DFT results

Y6Rh5Pd in Cmmm, (010)-oriented surface, t_film = 21.5 Å
functional: r2SCAN
WF: 3.51 eV

Ti2SiAsTe2, freestanding sheet
functional: PBEsol
WF: 4.71 eV

Rh3Cu in R-3m, (11-20)-oriented surface, t_film = 5.3 Å
functional: r²SCAN+SOC
WF: 4.67 eV

Nb2Co3Cu in Ama2, (010)-oriented surface, t_film = 4.1 Å
functional: r2SCAN
WF: 4.04 eV

YSc2N in R-3m, (11-20)-oriented surface, t_film = 8.1 Å
functional: LDA
WF: 2.44 eV

YNi4Sn6 in I-42m, (001)-oriented surface, t_film = 9.3 Å
functional: PBEsol
WF: 4.53 eV

Ga3NPSb in Imm2, (100)-oriented surface, t_film = 5.5 Å
functional: LDA
remark: doubtful
WF: 4.82 eV

MgNi2Si2 in I4/mmm, (100) surface, 7.6 Å film
functional: r²SCAN+rVV10
WF: 4.72 eV